Computed values

Calculations on In3 Ir2 Mg3 Pt1 (P-62m, no. 189) with PET-OMat-S (machine-learned potential) yield a lowest optical phonon at the zone centre (negative if imaginary) of 56.78 cm⁻¹.
With PBEsol, we obtain for Fe5 Ni1 Pd1 Pt3 (P4mm, no. 99) a lowest optical phonon at the zone centre (negative if imaginary) of 48.27 cm⁻¹.
With PET-OMat-S (machine-learned potential), we obtain for Sr2AgGa (P4/mmm) a lowest optical phonon at the zone centre (negative if imaginary) of 74.40 cm⁻¹.
Calculations on Cr3Rh7 (C2/m) with MACE-MPA-0 (machine-learned potential) (remark: not the ground state) yield a lowest optical phonon at the zone centre (negative if imaginary) of 101.5 cm⁻¹.
With PBEsol, we obtain for In3 Zn2 (P4/mbm, no. 127) a lowest optical phonon at the zone centre (negative if imaginary) of 42.05 cm⁻¹.
With PBEsol, we obtain for Au5 Ge1 Zn4 (P4/mmm, no. 123) a lowest optical phonon at the zone centre (negative if imaginary) of 31.70 cm⁻¹.
With PET-MAD-S 1.6 (machine-learned potential), we obtain for MgAg2Cu (I4/mmm) a lowest optical phonon at the zone centre (negative if imaginary) of 86.80 cm⁻¹.
Calculations on Ca2 Cl2 Te1 (P-3m1, no. 164) with vdW-DF3-opt2 yield a lowest optical phonon at the zone centre (negative if imaginary) of 110.4 cm⁻¹.
With PBEsol, we obtain for LaCr2P2 (I4/mmm) a lowest optical phonon at the zone centre (negative if imaginary) of 128.4 cm⁻¹.
With PBEsol, we obtain for Co4 Cu2 Ni1 (R-3m, no. 166) a lowest optical phonon at the zone centre (negative if imaginary) of 62.80 cm⁻¹.
Calculations on As1 Au1 C2 Ta4 (P-6m2, no. 187) with PBEsol yield a lowest optical phonon at the zone centre (negative if imaginary) of 66.55 cm⁻¹.
Calculations on Ge3 Ni1 Ti4 (I4/mcm, no. 140) with PBEsol yield a lowest optical phonon at the zone centre (negative if imaginary) of 88.26 cm⁻¹.
Calculations on C1 Cr1 Ge1 Mn2 (I4/mcm, no. 140) with SevenNet-l3i5 (machine-learned potential) yield a lowest optical phonon at the zone centre (negative if imaginary) of 41.55 cm⁻¹.
Calculations on Cs2 H2 S4 Th1 (P-1, no. 2) with MACE-MPA-0 (machine-learned potential) yield a lowest optical phonon at the zone centre (negative if imaginary) of 32.99 cm⁻¹.
Calculations on Cl4 I1 Rb5 (I4/mmm, no. 139) with PET-OMat-S (machine-learned potential) yield a lowest optical phonon at the zone centre (negative if imaginary) of 19.85 cm⁻¹.
Calculations on Al5 Ni3 Pt1 Ru1 (P4mm, no. 99) with PET-OMat-S (machine-learned potential) yield a lowest optical phonon at the zone centre (negative if imaginary) of 71.26 cm⁻¹.
Calculations on Mo1 Ta5 (C2/m, no. 12) with PET-OMat-S (machine-learned potential) yield a lowest optical phonon at the zone centre (negative if imaginary) of 98.61 cm⁻¹.
With PBEsol, we obtain for Ag1 Al6 Cu2 Ni1 (Cm, no. 8) a lowest optical phonon at the zone centre (negative if imaginary) of 94.43 cm⁻¹.
With MACE-MPA-0 (machine-learned potential), we obtain for Zr6N2O (Pnnm) a lowest optical phonon at the zone centre (negative if imaginary) of 72.63 cm⁻¹.
With PBEsol, we obtain for Ba3Sr4 (I4/mmm) a lowest optical phonon at the zone centre (negative if imaginary) of 36.43 cm⁻¹.
Calculations on La1 N2 (C2/c, no. 15) with MACE-MPA-0 (machine-learned potential) yield a lowest optical phonon at the zone centre (negative if imaginary) of 77.44 cm⁻¹.
Calculations on Cr4 Mo3 (I4/mmm, no. 139) with PET-OMat-S (machine-learned potential) yield a lowest optical phonon at the zone centre (negative if imaginary) of 84.29 cm⁻¹.
Calculations on Co3 Ir1 Ni1 (R3m, no. 160) with MACE-MPA-0 (machine-learned potential) yield a lowest optical phonon at the zone centre (negative if imaginary) of 69.60 cm⁻¹.
With PBEsol, we obtain for La1 Mg2 Pt2 (I4/mmm, no. 139) a lowest optical phonon at the zone centre (negative if imaginary) of 76.14 cm⁻¹.